First-principles data

GaN with SiO2 films on its polar faces, Ga atom (bonded to 2 N at 1.91 to 1.94 Å and 1 Ga at 2.47 Å; 2.5 Å from the defect's centre; 1.4 Å into the GaN from the interface at the Ga face (0001) of GaN) at an N vacancy with added F (charge 0; 0.2 Å into the GaN from the interface at the Ga face (0001) of GaN) in a stack / HSE06 ΔSCF (remark: atoms' shifts narrowly missed their lab check; one small model of the interface) / Ga 2p binding energy shift with respect to the same atom without the defect: -0.45 eV
amorphous In-Ga oxide (In:Ga = 1:5), Ga atom (with a share of the trapped electrons; neighbours O at 1.95, 1.96, 1.97 and 2.01 Å; nearest metal Ga at 2.50 Å; 1.85 Å from the defect) at an O vacancy (charge 0; the missing O was bonded to 4 Ga; nearest metals Ga at 1.9 Å, Ga at 1.9 Å, Ga at 2.4 Å, Ga at 2.8 Å and Ga at 3.1 Å) / r2SCAN ΔSCF (remark: not checked against measurements; a learned potential made the glass; includes a lasting rearrangement of the glass) / XPS chemical shift ΔE_b of the Ga 2p level relative to its mean in the defect-free film: -0.81 eV
zinc-blende GaP (F-43m), Mo on Ga's site, charge -1, atom: Ga with 4 P at 2.36 to 2.37 Å, 3.8 Å from the defect / PBEsol ΔSCF on r2SCAN geometries (remark: such values missed their lab check, which had only other elements; one k-point can split like atoms by about 0.3 eV) / Ga 2p core-level shift (CLS) referenced to the ideal bulk crystal: -0.45 eV